First-principles data

Within r2SCAN, tetragonal (P42/nmc) HfO2 with Al on 6.25% of the cation sites and compensating vacancies on 1.56% of the O sites, with the dopants filling adjacent cation planes in turn, normal to the polar phase's b axis (stress-free, Hf30Al2O63 cell) (remark: not checked against measurements) is found to have a calculated band gap (counting any defect levels) of 4.92 eV.
Within scalar-relativistic PBE0, an isolated pair of neutral In and Ba atoms (lowest electronic state found, relative to the separate atoms) (remark: not checked against measurements) is found to have an interaction energy (0.35 Å apart) of 9804.2 eV, an interaction energy (0.4 Å apart) of 6859.8 eV, an interaction energy (0.45 Å apart) of 4933.3 eV, an interaction energy (0.5 Å apart) of 3635.2 eV, an interaction energy (0.6 Å apart) of 2025.6 eV and an interaction energy (0.7 Å apart) of 1196.7 eV.
An ordered monolayer of the phosphonic acid C12H27O3P (R-PO(OH)2 → RPO3H* + H*, R = dodecyl, H* on a surface anion) on bare rutile TiO2(110) (packing density 2.61 molecules/nm², 1 per supercell) was studied in rev-vdW-DF2 (remark: this kind of calculation missed its lab check; sensitive to the slab's thickness), where its monolayer thickness (from the uncoated surface's top atom to the molecules', not counting H) equals 8.9 Å.
the gas-phase reaction Al(C2H5)2Br → Al(C2H5)2 + Br was studied in PBE0-D3(BJ) (remark: not checked against measurements), where its reaction enthalpy at 298 K equals 433.8 kJ/mol and its reaction entropy at 298 K and 1 bar equals 138 J/(mol K).